Computed values

At the rev-vdW-DF2 level, Co(PF3)2* on Co/Si-terminated CoSi2(110) shows a shortest interfacial Co–Si bond, adsorbate Co to surface Si of 2.21 Å, a shortest adsorbate-surface Co-Co bond length of 2.50 Å, a Co–P bond distance in the adsorbate of 2.08 Å and a maximum F-P bond length within the adsorbate of 1.59 Å.